Calculated properties

Task: estimate the HSE06 hybrid DFT result for B occupying a lattice site of Ge with additional H near the interface between a film of GeO2 and its Ge(001) substrate (in the germanium, 3.6 Å away from interface 1) (remark: one site in one model; shallow levels aren't counted).
Answer: thermodynamically stable charge state with the Fermi level at the Ge valence band maximum 0.00 e and defect charge state with the Fermi level at the Ge conduction band edge -2 e